First-principles data

crystal & space group & method & remark & ΔH$_{mix}$ relative to HgTeSe$_{2}$ (C2/m) and HgTeS$_{2}$ (C2/m) [meV per atom] \\
\hline
monoclinic Hg$_{2}$Te$_{2}$SeS$_{3}$ & No. 8 & LDA & doubtful: it includes the strain energy of another functional's geometry & 5.056 \\